We ran HISS on tetragonal YPd₅Sn (P4/mmm, #123) and found that its calculated energy band gap is 0.00 eV.
When B4P3Sb (Amm2) (+1.5% uniaxial strain along [100]) is calculated with PBE0, the calculated energy band gap is 1.92 eV.
We ran HSE06 hybrid DFT on Si2CN4 (Aea2) (+0.75% shear strain between [001] and [100]) and found that its calculated energy band gap is 5.77 eV.
We ran HSE06 hybrid DFT on CuHg2GaSe4 (I-4) (+2.25% shear strain between [110] and [001]) and found that its calculated energy band gap is 0.43 eV.
We ran HSE06 hybrid DFT on cubic CoMgSb (F-43m, #216) and found that its calculated energy band gap is 0.00 eV.
We ran HSE06 hybrid DFT on orthorhombic HfTaNiSi₃ (Amm2, #38) and found that its calculated energy band gap is 0.00 eV.
When rutile GeO2 (P42/mnm) is calculated with HSE06 hybrid DFT, the calculated energy band gap is 3.74 eV. Experimentally, it has a band gap of 4.6 eV (rutile).
When monoclinic CsI₂ (C2/m, #12) is calculated with DFT (PBEsol), the calculated energy band gap is 1.68 eV.
When monoclinic La₂Rh₂Ag (P2/m, #10) is calculated with r²SCAN+SOC, the calculated energy band gap is 0.00 eV.
We ran DFT-LDA on cubic ZrV₃ (Fm-3m, #225) and found that its calculated energy band gap is 0.00 eV.
When trigonal Hf₂N₂S (P-3m1, #164) (at p = 4 GPa) is calculated with DFT (PBEsol), the calculated energy band gap is 0.82 eV.
We ran HSE06 hybrid DFT on monoclinic CsRb₂InBr₄ (P2/m, #10) (+3.6% [010] uniaxial strain) and found that its calculated energy band gap is 3.93 eV.